DFT-HSE06 gives the (110) surface of Co3PtNi2 in C2/m (9.7 Å film) (remark: doubtful: it includes the strain energy of another functional's geometry) a surface energy of 1.88 J/m².